DFT results

| Formula | Theory | Remark | Result |
|---|---|---|---|
| a-Ba$_{2}$Sc$_{2}$O$_{5}$ on GaN | r2SCAN with hybrid band edges | a learned potential made the glass | hole tunneling barrier 0.263 eV |
| CdTe(001) contacted by YAs | r2SCAN with HSE06 band edges | this method failed a lab check: a barrier's change between two contacts on one III–V crystal; this method failed a lab check: a barrier's change between two nitrides or other such compounds on Si or Ge | n-type Schottky barrier 0.63 eV; p-type Schottky barrier 0.61 eV |
| a-Ti$_{0.6}$Ge$_{0.4}$O$_{2}$ on GaN | r2SCAN with hybrid band edges | a learned potential made the glass | hole tunneling barrier 1.621 eV |
| Ag(001)/Si-terminated W5Si3-type Mo$_{5}$Si$_{3}$(110) | r2SCAN+rVV10 | - | work of separation W$_{sep}$ 2.07 J/m2; work of adhesion W$_{ad}$ (at most 2γ_metal) 2.07 J/m2; wetting angle θ 53 deg; interface spacing 1.79 angstrom |
| P6$_{3}$/mmc Cr$_{2}$AlC(0001)/P2$_{1}$/m PbTi$_{3}$O$_{7}$(001) interface | r2SCAN+rVV10 | this method failed a lab check: work of separation | work of separation W$_{sep}$ 2.55 J/m2 |
| I4/m Nb$_{5}$Te$_{4}$(110)/R-3c LaAlO$_{3}$(10-14) | r2SCAN+rVV10 with HSE06 band edges | this method failed a lab check: a barrier's change between two metals on one substrate | n-type Schottky barrier 1.24 eV; p-type Schottky barrier 4.00 eV |
| Pb$_{3}$Ti in contact with a-Al$_{2}$O$_{3}$ | DFT (r2SCAN) | a learned potential made the glass | work function of the metal surface exposed by separating the interface 3.841 eV; unrelaxed work of separation 0.494 J/m2 |
| amorphous Hf0.5Mg0.5O1.29N0.14 on 3C-SiC | DFT (r2SCAN) | a learned potential made the glass; this method failed its lab check | gate dielectric density 6.862 g/cm3; electronic dielectric constant of the gate insulator 3.842 |
| Fd-3m Ti2C(110) on P6/mmm TaB2(10-11) | r2SCAN+rVV10 | - | work of separation W$_{sep}$ 4.08 J/m2; shortest interfacial contact distance 1.59 angstrom; ΔΦ (Ti$_{2}$C relative to TaB$_{2}$) -0.49 eV |
| a-Si$_{0.6}$La$_{0.4}$O$_{1.8}$ on Ge | r2SCAN with hybrid band edges | a learned potential made the glass; this method failed its lab check | electron tunneling barrier 3.525 eV; hole tunneling barrier 3.211 eV |
| Pnnm NiSb2(010) on Pmc21 AlGaN2(010) [wurtzite (10-10)] | r2SCAN+rVV10 | this method failed a lab check: work of separation | work of separation W$_{sep}$ 1.33 J/m2 |
| Pnna SnWO$_{4}$(110)/I4$_{1}$/a AgTcO$_{4}$(101) interface | r2SCAN+rVV10 | - | work of separation W$_{sep}$ 0.58 J/m2; shortest interfacial contact distance 2.21 angstrom; interface dipole potential -0.38 eV |
| Si(110) contacted by Ni$_{3}$Si, with interfacial Ga | r2SCAN with HSE06 band edges | this method failed its lab check | n-type Schottky barrier 0.57 eV; p-type Schottky barrier 0.55 eV |
| SiGe(001) contacted by La$_{3}$S$_{4}$ | r2SCAN with HSE06 band edges | this method failed its lab check | n-type Schottky barrier 0.29 eV; p-type Schottky barrier 0.75 eV |
| Pm-3m CuAu$_{3}$(111)/Pnna BiNbO$_{4}$(010) interface | r2SCAN+rVV10 | - | shortest interfacial contact distance 3.05 angstrom; interface dipole potential 1.02 eV |
| Nb on GaN(0001) | DFT (r2SCAN) | - | specific interfacial energy -0.25 J/m2 |
| crystalline HfAlN$_{2}$ in contact with a-ZrO$_{2}$, with 4.5 O/nm² at the interface | DFT (r2SCAN) | a learned potential made the glass; this method failed its lab check | WF_eff 3.718 eV |
| Cmc21 Al4CO4(010) on P-4m2 Si3Ge(210) [diamond structure (310)] | r2SCAN+rVV10 with HSE06 band edges | - | valence band offset E$_{v}$(Al$_{4}$CO$_{4}$) − E$_{v}$(Si$_{3}$Ge) -3.51 eV; conduction band offset E$_{c}$(Al$_{4}$CO$_{4}$) − E$_{c}$(Si$_{3}$Ge) 0.87 eV |
| R-3 ZnSnF$_{6}$(01-12) with a Fm-3m Mg$_{2}$Sn(111) overlayer | r2SCAN+rVV10 with HSE06 band edges | - | valence band offset E$_{v}$(Mg$_{2}$Sn) − E$_{v}$(ZnSnF$_{6}$) 5.91 eV; conduction band offset E$_{c}$(Mg$_{2}$Sn) − E$_{c}$(ZnSnF$_{6}$) -0.37 eV |
| P-3m1 Ca(OH)$_{2}$(0001)/Im-3m Fe(111) interface | r2SCAN+rVV10 | this method missed its lab check | out-of-plane electronic dielectric constant of the film 2.49 |
| LaTe on diamond(111) | r2SCAN with HSE06 band edges | this method failed its lab check | n-type Schottky barrier 3.76 eV; p-type Schottky barrier 1.53 eV |
| Al on amorphous ZrO2 | r2SCAN with HSE06 band edges | a learned potential made the glass; doubtful | p-type Schottky barrier 4.287 eV |
| P41212 SiO2(101) on P3121 AlPO4(0001) | r2SCAN+rVV10 | - | shortest interfacial contact distance 1.61 angstrom; interface dipole potential -2.23 eV |
| Si(001) contacted by RhSn$_{2}$ | DFT (r2SCAN) | - | specific interfacial energy 0.71 J/m2 |